Calculated properties

1. GaInPdTe4 (I-4), gap: own, wavelength: 589, thickness: 500: r2SCAN+rVV10 with independent particles and r2SCAN+rVV10's gap, where absorption reaches 1 per μm (remark: by direct transitions alone, 0.27 eV above the indirect gap) optical absorption edge taken at α = 1 μm⁻¹ 1.37 eV
2. BaSSn2Te2 (Imm2), gap: HSE06, wavelength: 589, thickness: 500: r2SCAN with independent particles and HSE06's gap, where absorption reaches 1 per μm optical absorption edge taken at α = 1 μm⁻¹ 0.76 eV